{"compound": "reaction Ti(cyclo[CCHCHCHCHCH])* → Ti* + cyclo[CCHCHCHCHCH]* on Si-terminated C54-TiSi2(111)", "method": "r2SCAN+rVV10//rev-vdW-DF2", "remark": "the same calculation in rev-vdW-DF2 missed its lab check; only an estimate, as no saddle converged", "activation barrier relative to the adsorbed reactant [eV]": 1.02}
{"compound": "BH₂N(CH₃)₂* dissociation to BHN(CH₃)₂* + H* at the (110) surface of tungsten", "method": "rev-vdW-DF2", "remark": "this method missed its lab check", "activation barrier relative to the adsorbed reactant [eV]": 0.44, "transition-state energy referenced to the vapour-phase reactant [eV]": -2.30}
{"compound": "HCOO* dissociation to HCO* + O* at the (111) surface of nickel", "method": "RPBE//rev-vdW-DF2", "activation barrier relative to the adsorbed reactant [eV]": 1.34}
{"compound": "CH₃CH(CH₂)NC(CH₂)N* dissociation to CH₃C(CH₂)NC(CH₂)N* + H* on the NiSi(111) surface exposing both Ni and Si", "method": "r2SCAN+rVV10//rev-vdW-DF2", "remark": "the same calculation in rev-vdW-DF2 missed its lab check; a much lower path may exist", "activation barrier relative to the adsorbed reactant [eV]": 1.43}
{"compound": "CO* → C* + O* on N/Ti-terminated TiN(100)", "method": "RPBE//rev-vdW-DF2", "activation barrier relative to the adsorbed reactant [eV]": 1.86, "transition-state energy referenced to the vapour-phase reactant [eV]": 1.38}
{"compound": "dissociation of SiIN(C(CH₃)(NCH₃))(CH₃)* into Me-amd* and SiI* on Si-terminated NiSi₂(111)", "system": "Me-amd: N,N'-dimethylacetamidinate", "method": "rev-vdW-DF2", "remark": "this method missed its lab check; a lower path, on which other bonds change too, may exist", "activation barrier relative to the adsorbed reactant [eV]": 0.87}
{"compound": "*Mo(NH)Cl₄ → *MoCl₄ + *NH on β-Mo₂N(001) (Mo/N-terminated)", "method": "RPBE//rev-vdW-DF2", "activation barrier relative to the adsorbed reactant [eV]": 1.47}
{"compound": "reaction CH₃CH₂CH₂(a) → CH₃CHCH₂(a) + H(a) on PtSi(011), Si termination, b < a < c axis convention", "method": "optB88-vdW//rev-vdW-DF2", "remark": "the same calculation in rev-vdW-DF2 missed its lab check", "activation barrier relative to the adsorbed reactant [eV]": 1.31}
{"compound": "the reaction cyclo[C(CC)CCCHCHCH]* → cyclo[CCCCHCHCH]* + C2* on Ru(10-15)", "method": "r2SCAN+rVV10//rev-vdW-DF2", "remark": "the same calculation in rev-vdW-DF2 missed its lab check", "activation barrier relative to the adsorbed reactant [eV]": 1.47}
{"compound": "Al(CH₃)Cl₂* dissociation to Al(CH₃)Cl* + Cl* on the CoAl(110) surface exposing both Al and Co", "method": "rev-vdW-DF2", "remark": "this method missed its lab check; the saddle is mainly another motion than the bond's breaking", "activation barrier relative to the adsorbed reactant [eV]": 0.01, "transition-state energy referenced to the vapour-phase reactant [eV]": -1.75}
{"compound": "the reaction cyclo[CH(SiCl)CHCHCHCH]* → (Cp)* + SiCl* on Si-terminated TiSi(210) (axes b < c < a)", "method": "r2SCAN+rVV10//rev-vdW-DF2", "remark": "the same calculation in rev-vdW-DF2 missed its lab check; the saddle has no imaginary mode on a rigid slab", "activation barrier relative to the adsorbed reactant [eV]": 0.52}
{"compound": "the reaction Mo((CH3)3CN)2(CH3NCH2)(N(CH3)2)* → Mo((CH3)3CN)2(N(CH3)2)* + CH3NCH2* on Mo(110)", "method": "rev-vdW-DF2", "remark": "this method missed its lab check; the barrier may be too low, as DFT didn't follow the whole path", "activation barrier relative to the adsorbed reactant [eV]": 0.48}